Computed values

* Ni₂STe (space group R3m, no. 160), sheet, 2-layer: LDA density of states within about 0.2 eV of the Fermi level 0.635 states/eV per atom
* WZrTe₈ (space group P422, no. 89), (1 1 0) facet, 18.3 Å thick film: PBE density of states within about 0.2 eV of the Fermi level 0.331 states/eV per atom
* platinum, (0 0 1) facet, 15.6 Å thick film: PBEsol (remark: doubtful) density of states within about 0.2 eV of the Fermi level 1.832 states/eV per atom
* SnCu₃ (space group P6₃/mmc, no. 194): BLYP density of states within about 0.2 eV of the Fermi level 0.282 states/eV per atom
* CrPd3Co2O6 (space group C2/m), (010) surface, 12.8 Å film: r²SCAN density of states within about 0.2 eV of the Fermi level 0.248 states/eV per atom, spin polarisation near the Fermi level 47.20 %, largest spin moment on one atom 2.764 μB
* cobalt disilicide, (110) film, ~9 Å thick, outermost Si replaced by Mo: vdW-DF-C09 density of states within about 0.2 eV of the Fermi level 0.945 states/eV per atom, spin polarisation near the Fermi level -6.39 %, largest spin moment on one atom 0.137 μB
* Pd₂EuSi₂ (space group I4/mmm, no. 139), (1 0 0) facet, 4.2 Å thick film: PW91 (remark: doubtful) density of states within about 0.2 eV of the Fermi level 0.748 states/eV per atom, spin polarisation near the Fermi level -1.79 %
* Ru₂PAs (space group Pmn2₁, no. 31), (1 0 0) facet, 6.4 Å thick film: PBEsol density of states within about 0.2 eV of the Fermi level 0.844 states/eV per atom
* iron monoselenide, (10-10) film, ~10 Å thick, outermost Se replaced by Te: PBE density of states within about 0.2 eV of the Fermi level 1.107 states/eV per atom, spin polarisation near the Fermi level -40.52 %, largest spin moment on one atom 2.011 μB
* Pt₂HfCa (space group Amm2, no. 38), (0 1 0) facet, 5.1 Å thick film: LDA density of states within about 0.2 eV of the Fermi level 0.618 states/eV per atom
* Ga₂PSb (space group R3m, no. 160), (112̄0) facet, 6.1 Å thick film: LDA (remark: doubtful) density of states within about 0.2 eV of the Fermi level 0.118 states/eV per atom
* NbTa₂Ge₆ (space group C222, no. 21), (0 0 1) facet, 6.8 Å thick film: r²SCAN density of states within about 0.2 eV of the Fermi level 0.904 states/eV per atom
* NbSn3S8 (space group P-3m1), sheet, 2 layers: vdW-DF-C09 (remark: doubtful: the cells may differ in a second way, such as a distortion that only some of them made, so their differences needn't come from the stated change) density of states within about 0.2 eV of the Fermi level 0.329 states/eV per atom
* MnP-type nickel monogermanide, (1 0 0) facet, 7.9 Å thick film: rSCAN density of states within about 0.2 eV of the Fermi level 0.507 states/eV per atom
* AlGaMnSe₄ (space group R3m, no. 160), sheet, 2-layer: vdW-DF-C09 density of states within about 0.2 eV of the Fermi level 0.252 states/eV per atom, spin polarisation near the Fermi level 21.51 %, largest spin moment on one atom 4.269 μB
* Li2PtSb (space group F-43m), (110) surface, 4.5 Å film: PBE density of states within about 0.2 eV of the Fermi level 0.415 states/eV per atom
* LuOs2Si2 (space group I4/mmm): PBE density of states within about 0.2 eV of the Fermi level 0.583 states/eV per atom
* TiHf₂CN₂ (space group Imm2, no. 44), (0 1 0) facet, 9.0 Å thick film: r²SCAN density of states within about 0.2 eV of the Fermi level 0.257 states/eV per atom
* PdNiGeSi (space group Pmn21): PBE density of states within about 0.2 eV of the Fermi level 0.326 states/eV per atom
* dicobalt silicide (space group Pnma, no. 62), (1 0 0) facet, 9.6 Å thick film: PBEsol density of states within about 0.2 eV of the Fermi level 1.061 states/eV per atom, spin polarisation near the Fermi level -30.17 %, largest spin moment on one atom 1.381 μB
* Cd2NF (space group R-3m), (11-20) surface, 6.9 Å film: LDA (remark: doubtful) density of states within about 0.2 eV of the Fermi level 0.209 states/eV per atom
* NbHf₃N₄ (space group C2/m, no. 12), (1 0 0) facet, 15.5 Å thick film: PBE density of states within about 0.2 eV of the Fermi level 0.423 states/eV per atom
* TiCu₂Co (space group P4mm, no. 99), (1 1 0) facet, 6.4 Å thick film: PBEsol (remark: doubtful) density of states within about 0.2 eV of the Fermi level 0.481 states/eV per atom
* ReSSe (space group P3̄m1, no. 164), sheet, 3-layer: optB88-vdW density of states within about 0.2 eV of the Fermi level 0.704 states/eV per atom
* HfZrN2 (space group P-6m2), (11-20) surface, 4.7 Å film: vdW-DF-C09 density of states within about 0.2 eV of the Fermi level 0.629 states/eV per atom
* Al₂NiCo (space group P4/mmm, no. 123), (1 1 0) facet, 6.1 Å thick film: PBE density of states within about 0.2 eV of the Fermi level 0.569 states/eV per atom, spin polarisation near the Fermi level 4.10 %, largest spin moment on one atom 0.320 μB
* HfZrN (space group Pmn21): LDA density of states within about 0.2 eV of the Fermi level 0.475 states/eV per atom
* FeLiI₄ (space group C2/m, no. 12), sheet, 2-layer: rev-vdW-DF2 density of states within about 0.2 eV of the Fermi level 0.944 states/eV per atom, spin polarisation near the Fermi level -18.80 %, largest spin moment on one atom 3.413 μB
* Ni₂CoFe₃ (space group C2/m, no. 12): PBEsol density of states within about 0.2 eV of the Fermi level 0.896 states/eV per atom, spin polarisation near the Fermi level -61.13 %, largest spin moment on one atom 2.609 μB
* PdCo₂, (001) film, thickness ≈ 12 Å, indexed as {110} in the underlying cubic cell, Ni substituted for the outermost Co: PBE density of states within about 0.2 eV of the Fermi level 1.383 states/eV per atom, spin polarisation near the Fermi level -76.89 %, largest spin moment on one atom 1.831 μB
* MoWSi₄ (space group Cmmm, no. 65), (1 0 0) facet, 11.4 Å thick film: PBE density of states within about 0.2 eV of the Fermi level 0.455 states/eV per atom
* B2 AgMg (space group Pm3̄m, no. 221), (1 1 0) facet, 13.9 Å thick film: PBEsol density of states within about 0.2 eV of the Fermi level 0.361 states/eV per atom